HSE06 gives the N_O defect in amorphous InGaZnO4 with a low mass density of 5.24 g cm⁻³ (at an O site originally bonded to Ga at 1.81 Å, Ga at 1.85 Å, Zn at 2.01 Å) (remark: a learned potential made the glass; not checked against measurements, and a related check on crystals missed; the RPA puts such levels lower in energy; one site in one model; may include the glass's own relaxation; includes a lasting rearrangement of the glass) a transition level below conduction band (+1/-1) of 0.95 eV.